DFT results

Within DD-RSH-CAM, C2H6Mg (P21/c) is found to have a calculated bandgap energy of 4.93 eV. Mn3Na2Cl8 (R-3m) (two-up, one-down spin sequence) was studied in B1WC, where its calculated bandgap energy equals 4.31 eV. Within r2SCAN-L, ordered Hf0.25Zr0.75Se1.5Te0.5 (P3m1) (at p = 1.5 GPa) is found to have a calculated bandgap energy of 0.00 eV. Within hybrid DFT (HSE06), HfPdAg (I4mm) is found to have a calculated bandgap energy of 0.00 eV. Zr7C3N4 (R-3m) (uniaxial [11-20] strain of -0.5%) was studied in DFT (r2SCAN), where its calculated bandgap energy equals 0.00 eV. Within hybrid DFT (HSE06), NiPt2Hf3Si3 (P3m1) is found to have a calculated bandgap energy of 1.22 eV. Within DFT-PBEsol, PdZrSi (P-62m) is found to have a calculated bandgap energy of 0.00 eV. Within PBEsol+SOC, NiCoFeV (Pmmm) (remark: doubtful) is found to have a calculated bandgap energy of 0.00 eV.